LAK + Boltzmann transport with a constant mean free path run on BaCu2Ga (space group R-3m), cell and coordinates from the r²SCAN meta-GGA (remark: the same calculation in r2SCAN missed its lab check; so anisotropic that a polycrystal's value can lie far from the mean) finished: ordinary Hall coefficient for B ∥ a and ω_cτ ≪ 1 at 295 K (R_H < 0 for electrons) = 0.470 ×10⁻¹⁰ m³/C, initial slope dρ_H/dB of the ordinary Hall resistivity at 295 K for B ∥ c (negative if electron-like) = 3.85 ×10⁻¹⁰ m³/C, directional mean of the ordinary Hall coefficient for ω_cτ ≪ 1 at 295 K (R_H < 0 for electrons) = 1.60 ×10⁻¹⁰ m³/C
r2SCAN + Boltzmann transport with a constant relaxation time run on Ba5Ga5Sn (space group P-6m2), r2SCAN structure (remark: this method missed its lab check on Hall coefficients for a constant mean free path; may not be converged) finished: ordinary Hall coefficient for B ∥ a and ω_cτ ≪ 1 at 295 K (R_H < 0 for electrons) = 8.71 ×10⁻¹⁰ m³/C, initial slope dρ_H/dB of the ordinary Hall resistivity at 295 K for B ∥ c (negative if electron-like) = -10.1 ×10⁻¹⁰ m³/C, directional mean of the ordinary Hall coefficient for ω_cτ ≪ 1 at 295 K (R_H < 0 for electrons) = 2.43 ×10⁻¹⁰ m³/C
r2SCAN+SOC + Boltzmann transport with a constant relaxation time run on TaNi3 (space group P21/m), r2SCAN structure, axes a < b < c (remark: the same calculation in r2SCAN missed its lab check on Hall coefficients for a constant mean free path; the mean Hall coefficient's sign depends on the scattering that is assumed; so anisotropic that a polycrystal's value can lie far from the mean) finished: directional mean of the ordinary Hall coefficient for ω_cτ ≪ 1 at 295 K (R_H < 0 for electrons) = 2.65 ×10⁻¹⁰ m³/C
HSE06 + Boltzmann transport with a constant mean free path run on ZrPtGa (space group P-62c), cell and coordinates from the r²SCAN meta-GGA (remark: the same calculation in r2SCAN missed its lab check; so anisotropic that a polycrystal's value can lie far from the mean) finished: ordinary Hall coefficient for B ∥ a and ω_cτ ≪ 1 at 295 K (R_H < 0 for electrons) = -6.25 ×10⁻¹⁰ m³/C, initial slope dρ_H/dB of the ordinary Hall resistivity at 295 K for B ∥ c (negative if electron-like) = -25.1 ×10⁻¹⁰ m³/C, directional mean of the ordinary Hall coefficient for ω_cτ ≪ 1 at 295 K (R_H < 0 for electrons) = -12.5 ×10⁻¹⁰ m³/C
PBEsol + Boltzmann transport with a constant mean free path run on CaZnSi (space group P63/mmc), r2SCAN structure (remark: the same calculation in r2SCAN missed its lab check; the mean Hall coefficient's sign depends on the scattering that is assumed) finished: ordinary Hall coefficient for B ∥ a and ω_cτ ≪ 1 at 295 K (R_H < 0 for electrons) = -37.3 ×10⁻¹⁰ m³/C, initial slope dρ_H/dB of the ordinary Hall resistivity at 295 K for B ∥ c (negative if electron-like) = 22.1 ×10⁻¹⁰ m³/C, directional mean of the ordinary Hall coefficient for ω_cτ ≪ 1 at 295 K (R_H < 0 for electrons) = -17.5 ×10⁻¹⁰ m³/C
PBEsol + Boltzmann transport with a constant relaxation time run on Hf2CuGe4 (space group Cmcm), r2SCAN structure, axes c < a < b (remark: the same calculation in r2SCAN missed its lab check on Hall coefficients for a constant mean free path; a component's sign depends on the scattering that is assumed; so anisotropic that a polycrystal's value can lie far from the mean) finished: ordinary Hall coefficient for B ∥ a and ω_cτ ≪ 1 at 295 K (R_H < 0 for electrons) = 9.28 ×10⁻¹⁰ m³/C, initial slope dρ_H/dB of the ordinary Hall resistivity for B ∥ b at 295 K (negative if electron-like) = -0.297 ×10⁻¹⁰ m³/C, initial slope dρ_H/dB of the ordinary Hall resistivity at 295 K for B ∥ c (negative if electron-like) = 6.83 ×10⁻¹⁰ m³/C, directional mean of the ordinary Hall coefficient for ω_cτ ≪ 1 at 295 K (R_H < 0 for electrons) = 5.27 ×10⁻¹⁰ m³/C
HSE06 + Boltzmann transport with a constant mean free path run on Lu4Rh7Ge6 (space group Im-3m), r2SCAN structure (remark: the same calculation in r2SCAN missed its lab check; the mean Hall coefficient's sign depends on the scattering that is assumed) finished: ordinary Hall coefficient for ω_cτ ≪ 1 at 295 K (R_H < 0 for electrons) = 3.25 ×10⁻¹⁰ m³/C
PBEsol + Boltzmann transport with a constant relaxation time run on ZrRuSi (space group P-62m), cell and coordinates from the r²SCAN meta-GGA (remark: the same calculation in r2SCAN missed its lab check on Hall coefficients for a constant mean free path; so anisotropic that a polycrystal's value can lie far from the mean) finished: ordinary Hall coefficient for B ∥ a and ω_cτ ≪ 1 at 295 K (R_H < 0 for electrons) = -0.949 ×10⁻¹⁰ m³/C, initial slope dρ_H/dB of the ordinary Hall resistivity at 295 K for B ∥ c (negative if electron-like) = -5.66 ×10⁻¹⁰ m³/C, directional mean of the ordinary Hall coefficient for ω_cτ ≪ 1 at 295 K (R_H < 0 for electrons) = -2.52 ×10⁻¹⁰ m³/C
r2SCAN+SOC + Boltzmann transport with a constant relaxation time run on Lu5Pb3 (space group P6_3/mcm), cell and coordinates from the r²SCAN meta-GGA (remark: the same calculation in r2SCAN missed its lab check on Hall coefficients for a constant mean free path) finished: ordinary Hall coefficient for B ∥ a and ω_cτ ≪ 1 at 295 K (R_H < 0 for electrons) = -27.2 ×10⁻¹⁰ m³/C, initial slope dρ_H/dB of the ordinary Hall resistivity at 295 K for B ∥ c (negative if electron-like) = -4.30 ×10⁻¹⁰ m³/C, directional mean of the ordinary Hall coefficient for ω_cτ ≪ 1 at 295 K (R_H < 0 for electrons) = -19.5 ×10⁻¹⁰ m³/C
r2SCAN+SOC + Boltzmann transport with a constant relaxation time run on K2SnBi (space group Pbcm), r2SCAN-relaxed structure, c < a < b (remark: the same calculation in r2SCAN missed its lab check on Hall coefficients for a constant mean free path; without dispersion, so weakly bound layers or chains may lie too far apart; a component's sign depends on the scattering that is assumed; so anisotropic that a polycrystal's value can lie far from the mean) finished: ordinary Hall coefficient for B ∥ a and ω_cτ ≪ 1 at 295 K (R_H < 0 for electrons) = 10.1 ×10⁻¹⁰ m³/C, initial slope dρ_H/dB of the ordinary Hall resistivity for B ∥ b at 295 K (negative if electron-like) = 91.4 ×10⁻¹⁰ m³/C, initial slope dρ_H/dB of the ordinary Hall resistivity at 295 K for B ∥ c (negative if electron-like) = -333 ×10⁻¹⁰ m³/C, directional mean of the ordinary Hall coefficient for ω_cτ ≪ 1 at 295 K (R_H < 0 for electrons) = -77.0 ×10⁻¹⁰ m³/C
PBEsol + Boltzmann transport with a constant mean free path run on Sr5Sn3 (space group I4/mcm), cell and coordinates from the r²SCAN meta-GGA (remark: the same calculation in r2SCAN missed its lab check; the structure isn't fully relaxed; a component's sign depends on the scattering that is assumed) finished: ordinary Hall coefficient for B ∥ a and ω_cτ ≪ 1 at 295 K (R_H < 0 for electrons) = 16.2 ×10⁻¹⁰ m³/C, initial slope dρ_H/dB of the ordinary Hall resistivity at 295 K for B ∥ c (negative if electron-like) = -7.93 ×10⁻¹⁰ m³/C, directional mean of the ordinary Hall coefficient for ω_cτ ≪ 1 at 295 K (R_H < 0 for electrons) = 8.19 ×10⁻¹⁰ m³/C
r2SCAN+SOC + Boltzmann transport with a constant relaxation time run on MoRhP (space group Pnma), r2SCAN structure, axes b < a < c (remark: the same calculation in r2SCAN missed its lab check on Hall coefficients for a constant mean free path; the mean Hall coefficient's sign depends on the scattering that is assumed; so anisotropic that a polycrystal's value can lie far from the mean) finished: ordinary Hall coefficient for B ∥ a and ω_cτ ≪ 1 at 295 K (R_H < 0 for electrons) = 14.7 ×10⁻¹⁰ m³/C, initial slope dρ_H/dB of the ordinary Hall resistivity for B ∥ b at 295 K (negative if electron-like) = -11.7 ×10⁻¹⁰ m³/C, initial slope dρ_H/dB of the ordinary Hall resistivity at 295 K for B ∥ c (negative if electron-like) = 6.68 ×10⁻¹⁰ m³/C, directional mean of the ordinary Hall coefficient for ω_cτ ≪ 1 at 295 K (R_H < 0 for electrons) = 3.22 ×10⁻¹⁰ m³/C
HSE06 + Boltzmann transport with a constant relaxation time run on LaIr2B2C (space group I4/mmm), cell and coordinates from the r²SCAN meta-GGA (remark: the same calculation in r2SCAN missed its lab check on Hall coefficients for a constant mean free path) finished: ordinary Hall coefficient for B ∥ a and ω_cτ ≪ 1 at 295 K (R_H < 0 for electrons) = 3.45 ×10⁻¹⁰ m³/C, initial slope dρ_H/dB of the ordinary Hall resistivity at 295 K for B ∥ c (negative if electron-like) = 0.841 ×10⁻¹⁰ m³/C, directional mean of the ordinary Hall coefficient for ω_cτ ≪ 1 at 295 K (R_H < 0 for electrons) = 2.58 ×10⁻¹⁰ m³/C
r2SCAN+SOC + Boltzmann transport with a constant mean free path run on Nb2CS MAX phase (space group P63/mmc), r2SCAN structure (remark: the same calculation in r2SCAN missed its lab check; a component's sign depends on the scattering that is assumed; so anisotropic that a polycrystal's value can lie far from the mean) finished: ordinary Hall coefficient for B ∥ a and ω_cτ ≪ 1 at 295 K (R_H < 0 for electrons) = 0.823 ×10⁻¹⁰ m³/C, initial slope dρ_H/dB of the ordinary Hall resistivity at 295 K for B ∥ c (negative if electron-like) = -0.175 ×10⁻¹⁰ m³/C, directional mean of the ordinary Hall coefficient for ω_cτ ≪ 1 at 295 K (R_H < 0 for electrons) = 0.490 ×10⁻¹⁰ m³/C
HSE06 + Boltzmann transport with a constant relaxation time run on YCu4Al8 (space group I4/mmm), cell and coordinates from the r²SCAN meta-GGA (remark: the same calculation in r2SCAN missed its lab check on Hall coefficients for a constant mean free path; a component's sign depends on the scattering that is assumed) finished: ordinary Hall coefficient for B ∥ a and ω_cτ ≪ 1 at 295 K (R_H < 0 for electrons) = 5.52 ×10⁻¹⁰ m³/C, initial slope dρ_H/dB of the ordinary Hall resistivity at 295 K for B ∥ c (negative if electron-like) = 0.806 ×10⁻¹⁰ m³/C, directional mean of the ordinary Hall coefficient for ω_cτ ≪ 1 at 295 K (R_H < 0 for electrons) = 3.95 ×10⁻¹⁰ m³/C
LAK + Boltzmann transport with a constant mean free path run on Ni2NbAl (space group Fm-3m), cell and coordinates from the r²SCAN meta-GGA (remark: the same calculation in r2SCAN missed its lab check; the lattice has imaginary phonons at 295 K in one or more functionals) finished: ordinary Hall coefficient for ω_cτ ≪ 1 at 295 K (R_H < 0 for electrons) = 3.04 ×10⁻¹⁰ m³/C
r2SCAN+SOC + Boltzmann transport with a constant mean free path run on LaNiIn (space group P-62m), cell and coordinates from the r²SCAN meta-GGA (remark: the same calculation in r2SCAN missed its lab check; so anisotropic that a polycrystal's value can lie far from the mean) finished: ordinary Hall coefficient for B ∥ a and ω_cτ ≪ 1 at 295 K (R_H < 0 for electrons) = 1.76 ×10⁻¹⁰ m³/C, initial slope dρ_H/dB of the ordinary Hall resistivity at 295 K for B ∥ c (negative if electron-like) = 5.41 ×10⁻¹⁰ m³/C, directional mean of the ordinary Hall coefficient for ω_cτ ≪ 1 at 295 K (R_H < 0 for electrons) = 2.98 ×10⁻¹⁰ m³/C
r2SCAN + Boltzmann transport with a constant relaxation time run on Ni3C (space group R-3c), r2SCAN structure (remark: this method missed its lab check on Hall coefficients for a constant mean free path) finished: ordinary Hall coefficient for B ∥ a and ω_cτ ≪ 1 at 295 K (R_H < 0 for electrons) = -1.04 ×10⁻¹⁰ m³/C, initial slope dρ_H/dB of the ordinary Hall resistivity at 295 K for B ∥ c (negative if electron-like) = 1.72 ×10⁻¹⁰ m³/C, directional mean of the ordinary Hall coefficient for ω_cτ ≪ 1 at 295 K (R_H < 0 for electrons) = -0.120 ×10⁻¹⁰ m³/C
LAK + Boltzmann transport with a constant mean free path run on B2 MgAg, cell and coordinates from the r²SCAN meta-GGA (remark: the same calculation in r2SCAN missed its lab check) finished: ordinary Hall coefficient for ω_cτ ≪ 1 at 295 K (R_H < 0 for electrons) = 0.578 ×10⁻¹⁰ m³/C
LAK + Boltzmann transport with a constant relaxation time run on Sc4Rh7Ge6 (space group Im-3m), cell and coordinates from the r²SCAN meta-GGA (remark: the same calculation in r2SCAN missed its lab check on Hall coefficients for a constant mean free path) finished: ordinary Hall coefficient for ω_cτ ≪ 1 at 295 K (R_H < 0 for electrons) = 1.42 ×10⁻¹⁰ m³/C
PBEsol + Boltzmann transport with electron-phonon scattering run on AuCu3-type YSn3 (space group Pm-3m) (remark: the same calculation in r2SCAN missed its lab check on Hall coefficients for a constant mean free path; may not be converged; the functionals disagree on the Hall coefficient's sign; the phonons aren't converged) finished: ordinary Hall coefficient for ω_cτ ≪ 1 at 295 K (R_H < 0 for electrons) = 0.012 ×10⁻¹⁰ m³/C
PBEsol + Boltzmann transport with a constant relaxation time run on MgIr2 (space group P63/mmc), r2SCAN structure (remark: the same calculation in r2SCAN missed its lab check on Hall coefficients for a constant mean free path) finished: ordinary Hall coefficient for B ∥ a and ω_cτ ≪ 1 at 295 K (R_H < 0 for electrons) = 1.99 ×10⁻¹⁰ m³/C, initial slope dρ_H/dB of the ordinary Hall resistivity at 295 K for B ∥ c (negative if electron-like) = 5.21 ×10⁻¹⁰ m³/C, directional mean of the ordinary Hall coefficient for ω_cτ ≪ 1 at 295 K (R_H < 0 for electrons) = 3.06 ×10⁻¹⁰ m³/C
PBEsol + Boltzmann transport with a constant mean free path run on YNiAl4 (space group Cmcm), crystal structure from r2SCAN, cell edges a, c, b in order of increasing length (remark: the same calculation in r2SCAN missed its lab check; so anisotropic that a polycrystal's value can lie far from the mean) finished: ordinary Hall coefficient for B ∥ a and ω_cτ ≪ 1 at 295 K (R_H < 0 for electrons) = 4.31 ×10⁻¹⁰ m³/C, initial slope dρ_H/dB of the ordinary Hall resistivity for B ∥ b at 295 K (negative if electron-like) = 1.20 ×10⁻¹⁰ m³/C, initial slope dρ_H/dB of the ordinary Hall resistivity at 295 K for B ∥ c (negative if electron-like) = 2.31 ×10⁻¹⁰ m³/C, directional mean of the ordinary Hall coefficient for ω_cτ ≪ 1 at 295 K (R_H < 0 for electrons) = 2.60 ×10⁻¹⁰ m³/C
r2SCAN + Boltzmann transport with a constant mean free path run on Bi2Nb3S6 (space group P6_3/mcm), cell and coordinates from the r²SCAN meta-GGA (remark: this method missed its lab check) finished: ordinary Hall coefficient for B ∥ a and ω_cτ ≪ 1 at 295 K (R_H < 0 for electrons) = 9.03 ×10⁻¹⁰ m³/C, initial slope dρ_H/dB of the ordinary Hall resistivity at 295 K for B ∥ c (negative if electron-like) = 24.6 ×10⁻¹⁰ m³/C, directional mean of the ordinary Hall coefficient for ω_cτ ≪ 1 at 295 K (R_H < 0 for electrons) = 14.2 ×10⁻¹⁰ m³/C
LAK + Boltzmann transport with a constant relaxation time run on Lu3NiGa5 (space group P-62m), cell and coordinates from the r²SCAN meta-GGA (remark: the same calculation in r2SCAN missed its lab check on Hall coefficients for a constant mean free path; the mean Hall coefficient's sign depends on the scattering that is assumed) finished: ordinary Hall coefficient for B ∥ a and ω_cτ ≪ 1 at 295 K (R_H < 0 for electrons) = 6.37 ×10⁻¹⁰ m³/C, initial slope dρ_H/dB of the ordinary Hall resistivity at 295 K for B ∥ c (negative if electron-like) = -1.66 ×10⁻¹⁰ m³/C, directional mean of the ordinary Hall coefficient for ω_cτ ≪ 1 at 295 K (R_H < 0 for electrons) = 3.70 ×10⁻¹⁰ m³/C
LAK + Boltzmann transport with a constant mean free path run on Nb4AlC3 (space group P63/mmc), r2SCAN structure (remark: the same calculation in r2SCAN missed its lab check; so anisotropic that a polycrystal's value can lie far from the mean) finished: ordinary Hall coefficient for B ∥ a and ω_cτ ≪ 1 at 295 K (R_H < 0 for electrons) = -12.0 ×10⁻¹⁰ m³/C, initial slope dρ_H/dB of the ordinary Hall resistivity at 295 K for B ∥ c (negative if electron-like) = -3.18 ×10⁻¹⁰ m³/C, directional mean of the ordinary Hall coefficient for ω_cτ ≪ 1 at 295 K (R_H < 0 for electrons) = -9.07 ×10⁻¹⁰ m³/C
LAK + Boltzmann transport with a constant relaxation time run on Y4PdGa12 (space group Im-3m), cell and coordinates from the r²SCAN meta-GGA (remark: the same calculation in r2SCAN missed its lab check on Hall coefficients for a constant mean free path) finished: ordinary Hall coefficient for ω_cτ ≪ 1 at 295 K (R_H < 0 for electrons) = 3.35 ×10⁻¹⁰ m³/C
PBEsol + Boltzmann transport with a constant relaxation time run on Mg3Au (space group P-3c1), cell and coordinates from the r²SCAN meta-GGA (remark: the same calculation in r2SCAN missed its lab check on Hall coefficients for a constant mean free path; a component's sign depends on the scattering that is assumed) finished: ordinary Hall coefficient for B ∥ a and ω_cτ ≪ 1 at 295 K (R_H < 0 for electrons) = 1.40 ×10⁻¹⁰ m³/C, initial slope dρ_H/dB of the ordinary Hall resistivity at 295 K for B ∥ c (negative if electron-like) = 0.260 ×10⁻¹⁰ m³/C, directional mean of the ordinary Hall coefficient for ω_cτ ≪ 1 at 295 K (R_H < 0 for electrons) = 1.02 ×10⁻¹⁰ m³/C
HSE06 + Boltzmann transport with a constant mean free path run on In5Bi3 (space group I4/mcm), cell and coordinates from the r²SCAN meta-GGA (remark: the same calculation in r2SCAN missed its lab check; without dispersion, so weakly bound layers or chains may lie too far apart; a component's sign depends on the scattering that is assumed; may not be converged) finished: ordinary Hall coefficient for B ∥ a and ω_cτ ≪ 1 at 295 K (R_H < 0 for electrons) = -4.04 ×10⁻¹⁰ m³/C, initial slope dρ_H/dB of the ordinary Hall resistivity at 295 K for B ∥ c (negative if electron-like) = -1.03 ×10⁻¹⁰ m³/C, directional mean of the ordinary Hall coefficient for ω_cτ ≪ 1 at 295 K (R_H < 0 for electrons) = -3.04 ×10⁻¹⁰ m³/C
HSE06 + Boltzmann transport with a constant relaxation time run on La7Ni3 (space group P6_3mc), cell and coordinates from the r²SCAN meta-GGA (remark: the same calculation in r2SCAN missed its lab check on Hall coefficients for a constant mean free path) finished: ordinary Hall coefficient for B ∥ a and ω_cτ ≪ 1 at 295 K (R_H < 0 for electrons) = 6.22 ×10⁻¹⁰ m³/C, initial slope dρ_H/dB of the ordinary Hall resistivity at 295 K for B ∥ c (negative if electron-like) = -10.7 ×10⁻¹⁰ m³/C, directional mean of the ordinary Hall coefficient for ω_cτ ≪ 1 at 295 K (R_H < 0 for electrons) = 0.590 ×10⁻¹⁰ m³/C
HSE06 + Boltzmann transport with a constant mean free path run on beta-strontium disilicide (space group I4_1/amd), cell and coordinates from the r²SCAN meta-GGA (remark: the same calculation in r2SCAN missed its lab check; a component's sign depends on the scattering that is assumed) finished: ordinary Hall coefficient for B ∥ a and ω_cτ ≪ 1 at 295 K (R_H < 0 for electrons) = 1.97 ×10⁻¹⁰ m³/C, initial slope dρ_H/dB of the ordinary Hall resistivity at 295 K for B ∥ c (negative if electron-like) = -0.702 ×10⁻¹⁰ m³/C, directional mean of the ordinary Hall coefficient for ω_cτ ≪ 1 at 295 K (R_H < 0 for electrons) = 1.08 ×10⁻¹⁰ m³/C
HSE06 + Boltzmann transport with a constant mean free path run on TaBe12 (space group I4/mmm), cell and coordinates from the r²SCAN meta-GGA (remark: the same calculation in r2SCAN missed its lab check) finished: ordinary Hall coefficient for B ∥ a and ω_cτ ≪ 1 at 295 K (R_H < 0 for electrons) = 3.16 ×10⁻¹⁰ m³/C, initial slope dρ_H/dB of the ordinary Hall resistivity at 295 K for B ∥ c (negative if electron-like) = 2.97 ×10⁻¹⁰ m³/C, directional mean of the ordinary Hall coefficient for ω_cτ ≪ 1 at 295 K (R_H < 0 for electrons) = 3.10 ×10⁻¹⁰ m³/C